DFT results

[the study of adsorption in HSE06 (starting from r²SCAN's structures)] chalcopyrite MgSiAs2 in I-42d, (110) surface: CO adsorption energy (HSE06) = -0.43 eV
[r2SCAN meta-GGA] GaRhNi in P-3m1: average volume per atom = 13 Å³ per atom
[r2SCAN meta-GGA] ZrIn3 in I4/mmm: ΔE_f = -0.3 eV per atom
[r2SCAN meta-GGA] Al5Fe in I4/mcm: mean E_vac for a set of vacancies = 1.24 eV